Calculations on neutral Va(Hg) in HgP2 [P-3m1, #164] (27-atom supercell) with HSE06+D3(BJ) yield a N(E) within ~0.4 eV of E_F of 0.017 states/eV per atom.
With r²SCAN, we obtain for neutral Va(C) (next to 3 Ta and 3 W) in WTa2Hf2C5 [R-3m, #166] (40-atom supercell) a N(E) within ~0.4 eV of E_F of 0.255 states/eV per atom.
Calculations on Tl substituting for Sn in α-SnO [P4/nmm] (1 in 16) with LDA yield a N(E) within ~0.4 eV of E_F of 0.090 states/eV per atom.
Calculations on GaAgSc2 [P4/mmm, #123] with PBEsol yield a N(E) within ~0.4 eV of E_F of 0.764 states/eV per atom.
Calculations on In7As5Sb2 [Immm, #71] with vdW-DF3-opt1 yield a N(E) within ~0.4 eV of E_F of 0.534 states/eV per atom.
With optPBE-vdW, we obtain for Ni(Al) in AlAu [I4/mcm, #140] (substitution level 1/16) a N(E) within ~0.4 eV of E_F of 0.325 states/eV per atom.
With HISS, we obtain for Zn(Ge) in PtCaGeSi2 [I4mm, #107] (substitution level 1/9) a N(E) within ~0.4 eV of E_F of 0.227 states/eV per atom.
Calculations on Ge(Tl) in TlPdLa [P31m, #157] (substitution level 1/9) with PBEsol yield a N(E) within ~0.4 eV of E_F of 0.608 states/eV per atom.
With rVV10, we obtain for neutral Va(As) in As [P-3m1, #164] (36-atom supercell) a N(E) within ~0.4 eV of E_F of 0.223 states/eV per atom.
Calculations on Ag(Ti) (site 2 of 3) in Ni6Ti5Mg [C2/m, #12] (substitution level 1/10) with PBEsol yield a N(E) within ~0.4 eV of E_F of 0.912 states/eV per atom.
Calculations on WPtVMoSe8 [P2, #3] with MN15-L yield a N(E) within ~0.4 eV of E_F of 0.403 states/eV per atom.
Calculations on MgLa4Zn [P4/mmm] with BLYP yield a N(E) within ~0.4 eV of E_F of 1.318 states/eV per atom.
Calculations on Zn2IrRuSc2 [Pm, #6] with r²SCAN yield a N(E) within ~0.4 eV of E_F of 0.437 states/eV per atom.
With r2SCAN+SOC, we obtain for Cr substituting for Ge in A15 V3Ge [Pm-3n] (25% Cr) a N(E) within ~0.4 eV of E_F of 1.022 states/eV per atom.
Calculations on Sn2TaS4Se2 [P1, #1] with r²SCAN yield a N(E) within ~0.4 eV of E_F of 0.217 states/eV per atom.
Calculations on neutral Va(Rh) (site 2 of 2) in Rh6ZrSc [P4/mmm, #123] (32-atom supercell) with PBEsol yield a N(E) within ~0.4 eV of E_F of 0.962 states/eV per atom.